First-principles data

monoclinic ordered BeZn2Te0.5Se2.5 (space group Cm) was studied in PET-OMAD-S+D3(BJ) (machine-learned potential), where its bulk modulus equals 68 GPa.

tetragonal Al2 As1 B1 P2 (space group I-4m2) was studied in DFT-PBEsol, where its bulk modulus equals 97 GPa.

Within MACE-MPA-0 (machine-learned potential), NaGeBiTe3 (space group P3m1) is found to have a bulk modulus of 31 GPa.

Within DFT-PBEsol, In4AlP2As3 (space group Cm) is found to have a bulk modulus of 63 GPa.

trigonal KV2Cl6 (potassium vanadium chloride) (space group P-31m) was studied in SevenNet-0 (machine-learned potential), where its bulk modulus equals 17 GPa.

Within PET-MAD-S 1.6+D3(BJ) (machine-learned potential), monoclinic In1 S1 Se2 Y1 (space group Cm) is found to have a bulk modulus of 36 GPa.

Within DFT-r2SCAN, cubic Ta-Pd compound Ta3Pd (space group Pm-3n) is found to have a bulk modulus of 221 GPa.

Within GFN1-xTB (tight binding), Zr4SeS7 (space group R3m) is found to have a bulk modulus of 26 GPa.

Within DFT-PBEsol, monoclinic Ge1 Se3 Sr1 (space group C2/m) is found to have a bulk modulus of 32 GPa.

Within DFT-r2SCAN, monoclinic ordered Hf1.5Zr0.5O (space group C2/m) is found to have a bulk modulus of 178 GPa.

Within DFT-PBEsol, tetragonal Y-Zr-Co compound YZrCo2 (space group P4/mmm) is found to have a bulk modulus of 113 GPa.

tetragonal Mg-Ir-Zn compound MgIrZn2 (space group I-4m2) was studied in PET-MAD-S 1.6 (machine-learned potential), where its bulk modulus equals 124 GPa.

tetragonal Sc-Pd-Ag compound ScPd5Ag2 (space group I4/mmm) was studied in DFT-PBEsol, where its bulk modulus equals 161 GPa.

TiTaAl (space group P63/mmc) was studied in DFT-PBEsol, where its bulk modulus equals 156 GPa.

Within PET-OMAD-S (machine-learned potential), tetragonal InGa2Te4 (indium gallium telluride) (space group I-42m) (remark: doubtful: it relaxed to a cell whose proportions differ from the given one's by over 8%) is found to have a bulk modulus of 24 GPa.

Within DFT-PBEsol, tetragonal Ti-Mn-Au compound Ti4MnAu3 (space group P4/mmm) is found to have a bulk modulus of 161 GPa.